Computed values

PBEsol predicts that MgRuGe (I4mm, no. 107) has a ρ(300 K) for 8 nm × 8 nm wire of 97.1 μΩ cm.
PBEsol predicts that zeta-Ta4C3 (R-3m) has a ρ(300 K) for 8 nm × 8 nm wire of 38.1 μΩ cm.
PBEsol predicts that Mg3CuAl3Si2 (P-62m, no. 189) has a ρ(300 K) for 8 nm × 8 nm wire of 28.5 μΩ cm.
PBEsol gives ZrBeSi (I41md, no. 109) a ρ(300 K) for 8 nm × 8 nm wire of 87.5 μΩ cm.
PBEsol predicts that SrNi4Ga (P-6m2, no. 187) has a ρ(300 K) for 8 nm × 8 nm wire of 34.8 μΩ cm.
PBEsol gives ZrCuSi (I4/mmm, no. 139) a ρ(300 K) for 8 nm × 8 nm wire of 30.5 μΩ cm.
PBEsol gives ThGa2 (I41/amd) a ρ(300 K) for 8 nm × 8 nm wire of 118.6 μΩ cm.
PBEsol predicts that Ca2YbGa2H2 (I4/mmm, no. 139) has a ρ(300 K) for 8 nm × 8 nm wire of 33.7 μΩ cm.
PBEsol gives Ca3N (P-3m1, no. 164) a ρ(300 K) for 8 nm × 8 nm wire of 18.7 μΩ cm.
PBEsol predicts that LuScAs2 (R-3m) has a ρ(300 K) for 8 nm × 8 nm wire of 66.5 μΩ cm.
PBEsol gives ScTi2N3 (Immm, no. 71) a ρ(300 K) for 8 nm × 8 nm wire of 22.1 μΩ cm.
PBEsol gives ThPd3 (Pm-3m) a ρ(300 K) for 8 nm × 8 nm wire of 89.0 μΩ cm.
PBEsol gives LiLaSb2 (P4/nmm, no. 129) a ρ(300 K) for 8 nm × 8 nm wire of 43.3 μΩ cm.
PBEsol gives Ti2NbGaB4 (P3m1, no. 156) a ρ(300 K) for 8 nm × 8 nm wire of 46.7 μΩ cm.
PBEsol gives LiGe (P4/mmm, no. 123) a ρ(300 K) for 8 nm × 8 nm wire of 10.7 μΩ cm.
PBEsol predicts that RbZn2Sb2 (I4/mmm) has a ρ(300 K) for 8 nm × 8 nm wire of 34.3 μΩ cm.
PBEsol predicts that SrPt3AlSi (P-6m2, no. 187) has a ρ(300 K) for 8 nm × 8 nm wire of 12.1 μΩ cm.
PBEsol gives KCu2Si (R-3m, no. 166) a ρ(300 K) for 8 nm × 8 nm wire of 17.6 μΩ cm.
PBEsol predicts that BaCoRuAs2 (I-4m2, no. 119) has a ρ(300 K) for 8 nm × 8 nm wire of 55.1 μΩ cm.
PBEsol predicts that RbCu2S2 (I4/mmm) has a ρ(300 K) for 8 nm × 8 nm wire of 48.9 μΩ cm.
PBEsol predicts that CaTc2Si2 (I4/mmm, no. 139) has a ρ(300 K) for 8 nm × 8 nm wire of 59.8 μΩ cm.
PBEsol gives MgNi3Be2 (P4/mmm, no. 123) a ρ(300 K) for 8 nm × 8 nm wire of 14.9 μΩ cm.
PBEsol predicts that BaIr2In6Ga3 (P6/mmm, no. 191) has a ρ(300 K) for 8 nm × 8 nm wire of 56.7 μΩ cm.
PBEsol gives PdTe (R3m) a ρ(300 K) for 8 nm × 8 nm wire of 26.0 μΩ cm.